{"formula": "CaIn₅O₈", "sg": "F4̄3m", "case": "at 5 GPa", "xc": "DFT-PBEsol", "DOS within ~0.4 eV of E_F [states/eV per atom]": 0.083}
{"formula": "Ba3Au2Zn2P4", "sg": "P-3m1", "xc": "DFT-HSE06", "DOS within ~0.4 eV of E_F [states/eV per atom]": 0.092}
{"formula": "Gd2Ni8SnGe", "sg": "Immm", "xc": "PET-OMat-S (machine-learned potential)", "formation energy [eV per atom]": -0.42}
{"formula": "Ta₂SiSeTe", "sg": "P3m1", "xc": "HSE06+D3(BJ)", "DOS within ~0.2 eV of E_F [states/eV per atom]": 0.188}
{"formula": "TaAu", "sg": "P4/mmm", "xc": "HSE12s", "θ_D from the mean sound velocity [K]": 277.9}
{"formula": "Ca₂CuAgMnO₂S₂", "sg": "I4̄m2", "xc": "OFR2", "DOS within ~0.2 eV of E_F [states/eV per atom]": 0.262, "spin polarization near E_F [%]": -53.10, "largest on-site spin moment [Bohr magnetons]": 3.744}
{"formula": "Au2InSn", "sg": "Pmmn", "case": "started as Pmmn", "xc": "RPA@r2SCAN", "remark": "doubtful: it includes the strain energy of another functional's geometry", "formation energy [eV per atom]": -0.19}
{"formula": "Sr₄As₂ClBr", "sg": "P1̄", "xc": "DFT-r2SCAN", "directional harmonic mean hole mass ⟨1/m_h*⟩⁻¹ [m₀]": 0.381, "total energy with respect to the P2/m configuration with 46% unlike-atom pairs [meV atom⁻¹]": 33.26}
{"formula": "MnPb₄S₂Te₃", "sg": "I4mm", "xc": "DFT-r2SCAN", "directional harmonic mean hole mass ⟨1/m_h*⟩⁻¹ [m₀]": 0.340, "largest on-site spin moment [Bohr magnetons]": 4.450}
{"formula": "NaH₂I", "sg": "P2₁/m", "xc": "DFT (LDA)", "remark": "without LO-TO splitting", "highest phonon wavenumber at q = 0 (without LO–TO splitting) [cm^-1]": 3960}
{"formula": "Na6AsPS8", "sg": "Pm", "case": "-2% uniaxial strain along [001]", "xc": "r2SCAN+rVV10", "calculated minimum direct band gap [eV]": 2.607}
{"formula": "Pb₂AlNbO₆", "sg": "Fm3̄m", "xc": "DFT-r2SCAN", "mean atomic volume [A^3/atom]": 12.1}